First-principles data

LaPb [I4₁/amd, No. 141], (001) facet, 5.5-Å-thick slab by r2SCAN -> mean nearest-neighbour distance 3.370 angstrom, film thickness t from the outermost nuclear positions 3.038 angstrom, minimum atomic pair distance r_min 3.370 angstrom
ZrGa2 [Cmmm], (010) surface, 6.4 Å film by r2SCAN -> mean nearest-neighbour distance 2.810 angstrom, film thickness t from the outermost nuclear positions 4.402 angstrom, minimum atomic pair distance r_min 2.760 angstrom
RhPtNi₂ [P4mm, No. 99], (110) facet, 7.5-Å-thick slab by PBEsol -> mean nearest-neighbour distance 2.437 angstrom, film thickness t from the outermost nuclear positions 5.673 angstrom, minimum atomic pair distance r_min 2.349 angstrom
Ti2Co6B [Fm-3m], (111) surface, 4.2 Å film by r2SCAN (remark: doubtful) -> mean nearest-neighbour distance 2.032 angstrom, film thickness t from the outermost nuclear positions 2.249 angstrom, minimum atomic pair distance r_min 1.916 angstrom
LaNiGeN [P4/nmm, No. 129], (100) facet, 7.6-Å-thick slab by r2SCAN -> mean nearest-neighbour distance 2.142 angstrom, film thickness t from the outermost nuclear positions 6.176 angstrom, minimum atomic pair distance r_min 1.924 angstrom
Ba₃Al₂Ge₂ [Immm, No. 71], (100) facet, 6.5-Å-thick slab by r2SCAN -> mean nearest-neighbour distance 2.902 angstrom, film thickness t from the outermost nuclear positions 4.682 angstrom, minimum atomic pair distance r_min 2.455 angstrom
YO [R3̄m, No. 166], (101̄0) facet, 10.3-Å-thick slab by r2SCAN -> mean nearest-neighbour distance 2.168 angstrom, film thickness t from the outermost nuclear positions 9.906 angstrom, minimum atomic pair distance r_min 2.057 angstrom
Y₂NiAs₂ [P6₃/mmc, No. 194], (112̄0) facet, 8.1-Å-thick slab by r2SCAN -> mean nearest-neighbour distance 2.613 angstrom, film thickness t from the outermost nuclear positions 6.324 angstrom, minimum atomic pair distance r_min 2.283 angstrom